Calculations on a (112̄1) slab of Sc-Pt-In compound ScPtIn [P6̄2m, No. 189] with r2SCAN yield a ΔE_H* (r2SCAN) of -0.55 eV.
With r2SCAN, we obtain for a (131) slab of calcium nickel silicide (CaNiSi₃) [Cmmm, No. 65] a ΔE_H* (r2SCAN) of -0.621 eV, a ΔE_ads(CO) at the r²SCAN level of -1.85 eV and an atomic hydrogen adsorption energy minus CO adsorption energy from the r²SCAN meta-GGA of 1.23 eV.
Calculations on a (301) slab of cobalt silicide (Co₈Si) [I4/mmm, No. 139] with r2SCAN yield a ΔE_H* (r2SCAN) of -0.664 eV, a ΔE_ads(CO) at the r²SCAN level of -1.85 eV and an atomic hydrogen adsorption energy minus CO adsorption energy from the r²SCAN meta-GGA of 1.18 eV.
With r2SCAN, we obtain for a (211) slab of magnesium nickel arsenide (MgNi₄As₂) [P4₂/mnm, No. 136] (slab: large) a ΔE_H* (r2SCAN) of -0.67 eV, a ΔE_ads(CH₃) at the r²SCAN level of 0.39 eV and an atomic hydrogen adsorption energy minus CH₃ adsorption energy from the r²SCAN meta-GGA of -1.07 eV.